Calculated properties

rev-vdW-DF2 predicts that substitutional P at the S site in a freestanding 2H-MoS2 monolayer under a compressive biaxial strain of 2% has a favored charge state with the Fermi energy at the gap centre of -1 e.